Computed values

* polar o-Hf0.5Zr0.5O2 with 6.25% of the cations replaced by Al and 1.56% of the O sites left vacant as compensation, epitaxially strained to the (001) plane of the polar phase at -1% biaxial strain, in its own lowest-energy orientation, single Hf15Zr15Al2O63 SQS: r2SCAN+rVV10 average volume per cation 32.74 Å^3, half the trace of the in-plane stress tensor (tensile positive) -4.4 GPa
* wurtzite AlN with Ca on 16.7% of the cation sites and Hf on 16.7% of the cation sites, stress-free, one quasi-random Al32Ca8Hf8N48 cell: r2SCAN+rVV10 average volume per cation 24.21 Å^3, c/a axial ratio 1.559, mean wurtzite u value 0.3898
* w-GaN:Lu with Lu at 8.33% of cation sites, (0001) film, equibiaxial strain +2%, one SQS realization, cell contents Ga44Lu4N48: r2SCAN+rVV10 average volume per cation 24.02 Å^3, c/a axial ratio 1.564, mean wurtzite u value 0.3847, half the trace of the in-plane stress tensor (tensile positive) 7.4 GPa
* antipolar orthorhombic (Pbca) Hf0.5Zr0.5O2 with Al on 12.5% of the cation sites and F on 6.25% of the anion sites, stress-free, one quasi-random Hf14Zr14Al4O60F4 cell: r2SCAN+rVV10 average volume per cation 32.83 Å^3
* polar o-Hf0.5Zr0.5O2 with 18.8% of the cations replaced by Bi and 4.69% of the O sites left vacant as compensation, zero external stress, one special quasi-random Hf13Zr13Bi6O61 cell, domain-wall-free switching with interchange of the spacer and polar layers: r2SCAN+rVV10 (remark: includes an atom's hop to another site) V‡ per cation site 35.60 Å^3, calculated E_gap (at the transition state) 2.93 eV
* titanium-doped wurtzite ZnO (2.08% of the cation sites) with 2.08% compensating cation vacancies, fully relaxed, one Zn46TiO48 SQS, lowest unconstrained polarization switching pathway found for 48 f.u.: r2SCAN+rVV10 V‡ per cation site 23.89 Å^3, c/a ratio at the transition state 1.599, calculated E_gap (at the transition state) 1.23 eV
* vacancy-compensated Al-doped Pca2₁ HfO2 (Al on 12.5% of cation sites, vacancies on 3.12% of O sites) with the dopants filling adjacent cation planes normal to b in turn, zero stress, Hf28Al4O62 supercell, homogeneous switching via Pbcm with O atoms crossing the cation planes: r2SCAN+rVV10 V‡ per cation site 31.72 Å^3, calculated E_gap (at the transition state) 4.42 eV
* tetragonal (P42/nmc) phase of HfO2 doped with Ba on 3.12% of cation sites, with 1.56% of the O sites vacant for charge compensation, epitaxially strained to the (001) plane of the polar phase at +2% biaxial strain, in its own lowest-energy orientation, single Hf31BaO63 SQS: r2SCAN+rVV10 (remark: the tetragonal cell is distorted, and is tetragonal only on average) average volume per cation 34.58 Å^3, half the trace of the in-plane stress tensor (tensile positive) 5.7 GPa
* w-Al0.83Sc0.17N:La with La at 2.08% of cation sites, fully relaxed, one Al39Sc8LaN48 SQS, lowest unconstrained polarization switching pathway found for 48 f.u.: r2SCAN+rVV10 V‡ per cation site 22.71 Å^3, c/a ratio at the transition state 1.595, calculated E_gap (at the transition state) 3.51 eV
* Pca2_1 Hf0.5Zr0.5O2:(La,Ti) with 6.25% La and 3.12% Ti on the cation sublattice and 1.56% charge-compensating V_O on the O sublattice, zero stress, one Zr15Hf14La2TiO63 special quasirandom structure (SQS): r2SCAN+rVV10 average volume per cation 34.04 Å^3, average polar anion displacement relative to the fluorite structure 0.273 Å
* Gd-doped m-ZrO2 (P21/c), 6.25 cat% Gd, with 1.56% compensating O vacancies, epitaxially strained to the (111) plane of the polar phase at +3% biaxial strain, in its own lowest-energy orientation, single Zr30Gd2O63 SQS: r2SCAN+rVV10 average volume per cation 34.91 Å^3, half the trace of the in-plane stress tensor (tensile positive) 0.4 GPa
* Ce-substituted Pbca ZrO2 (antipolar orthorhombic), Ce/(all cations) = 18.8%, zero stress, one Zr26Ce6O64 special quasirandom structure (SQS): r2SCAN+rVV10 average volume per cation 35.11 Å^3
* antipolar o-ZrO2 (Pbca) with 18.8% Y cation substitution compensated by 4.69% vacancies on the O sublattice, zero stress, one Zr26Y6O61 special quasirandom structure (SQS): r2SCAN+rVV10 (remark: the antipolar phase is strongly distorted; a more distorted form of the stress-free antipolar phase is lower) average volume per cation 34.57 Å^3
* polar orthorhombic (Pca21) HfO2 with Ce on 6.25% of the cation sites, (111) film at -1% biaxial strain, one quasi-random Hf30Ce2O64 cell, lowest unconstrained path found for polarization reversal in 32 formula units: r2SCAN+rVV10 V‡ per cation site 33.48 Å^3, calculated E_gap (at the transition state) 2.45 eV
* tetragonal (P42/nmc) phase of ZrO2 doped with Y on 12.5% of cation sites, with 3.12% of the O sites vacant for charge compensation, epitaxially strained to the (111) plane of the polar phase at 0% biaxial strain, in its own lowest-energy orientation, single Zr28Y4O62 SQS: r2SCAN+rVV10 (remark: the tetragonal cell is distorted, and is tetragonal only on average) average volume per cation 34.16 Å^3, half the trace of the in-plane stress tensor (tensile positive) 1.8 GPa
* polar orthorhombic (Pca21) ZrO2 with Al on 3.12% of the cation sites, Gd on 3.12% of the cation sites and compensating vacancies on 1.56% of the O sites, stress-free, one quasi-random Zr30AlGdO63 cell: r2SCAN+rVV10 average volume per cation 34.15 Å^3, average polar anion displacement relative to the fluorite structure 0.250 Å